Computed values

When CaF2-type PtGa₂ is calculated with r²SCAN, the energy difference (rutile type minus reference structure) is 175 meV per atom. We ran r²SCAN on IrSi₂ (Fm-3m, No. 225) and found that its energy difference (rutile type minus reference structure) is 266 meV per atom.